DFT results

Q: What does r2SCAN+rVV10 give for the CuNiO₂(100) surface [C2/m, no. 12] (thickness t = 12.1 Å) (remark: doubtful)?
A: The ionization potential is 5.0 eV.

Task: estimate the r2SCAN result for a neutral O vacancy defect (site 1 of 3) in ordered KTa₀.₅Nb₀.₅O₃ [Imm2, no. 44] (simulation box of 30 atoms).
Answer: average outward breathing displacement of the defect's nearest neighbours 0.178 Å and maximum host-atom displacement 0.255 Å

Task: estimate the PBEsol result for Pu4Sb3P [Pm-3m].
Answer: density of states within about 0.4 eV of the Fermi energy 3.420 states/eV per atom, spin polarization near the Fermi level 95.67 %, Hill-averaged shear modulus G_H 37.21 GPa, Young's modulus (Voigt–Reuss–Hill average) 94.47 GPa, largest on-site spin moment 4.791 Bohr magnetons and PuSb–PuP mixing energy (Fm3̄m endmembers as reference) 96.91 meV per atom

Task: estimate the r2SCAN result for FeNbGe2 [P4/nmm].
Answer: density of states within about 0.2 eV of the Fermi energy 0.370 states/eV per atom, spin polarization near the Fermi level -27.36 %, Hill-averaged shear modulus G_H 86.19 GPa, Young's modulus (Voigt–Reuss–Hill average) 218.2 GPa, C11 245.4 GPa and C12 142.3 GPa

Q: What does HSE06 give for the Y₂CN₂O₂(112̄0) surface [P3̄m1, no. 164] (thickness t = 3.7 Å)?
A: The ionization potential is 6.0 eV.

Task: estimate the PBEsol result for the ordered Mg₀.₂Cd₀.₈Se(100) surface [I4̄, no. 82] (thickness t = 14.4 Å).
Answer: ionization potential 5.6 eV

Task: estimate the HSE06 result for AuAg4 [I4/m].
Answer: calculated band gap E_g 0.0 eV

Task: estimate the r2SCAN result for a Fe atom occupying a Cu lattice site in CaCu₆O₈ [Fm3̄m, no. 225] (site fraction 1/24).
Answer: mean distance between the dopant and its 4 nearest neighbours 1.834 Å

Q: What does HSE06 give for a (112̄0) slab of Fe₆Co (approximately 10 Å thick, {321} in cubic notation, with aluminum replacing the outermost iron)?
A: The net magnetization is 2.2 μB per atom.

Task: estimate the r2SCAN+SOC result for MgHf₁₂Al₃ [P4/mmm, no. 123].
Answer: density of states within about 0.4 eV of the Fermi energy 0.796 states/eV per atom

Q: What does PBEsol give for the Ba₂Rh₂Zn(112̄0) surface [R3̄m, no. 166] (thickness t = 6.7 Å)?
A: The work function is 2.7 eV.

Task: estimate the PBEsol result for the titanium monoaluminide(010) surface [Pmma, no. 51] (thickness t = 17.4 Å).
Answer: surface energy γ 1.7 J m-2

Task: estimate the SG4 result for FeCo₅Al₆ [Cmmm, no. 65].
Answer: density of states within about 0.4 eV of the Fermi energy 0.441 states/eV per atom

Task: estimate the r2SCAN result for a neutral H interstitial in HfWRuC [P-6m2] (32-atom cell).
Answer: density of states within about 0.4 eV of the Fermi energy 0.472 states/eV per atom

Q: What does rVV10 give for Te₂Se [P6₃mc, no. 186]?
A: The cell volume per atom is 31 Å3/atom.

Q: What does PBEsol give for a Ga atom occupying an In lattice site (site 1 of 2) in Au₁₂CuIn₃ [P4/mmm, no. 123] (site fraction 1/6)?
A: The substitutional energy is 0.2 eV.